Within GGA-PBE, the Pd_Ni defect in intermetallic NiAl (Cmmm, no. 65) (12.5% Pd doping, -2% biaxial strain in the (110) plane) is found to have a density of states within about 0.4 eV of the Fermi energy of 0.411 states/eV per atom.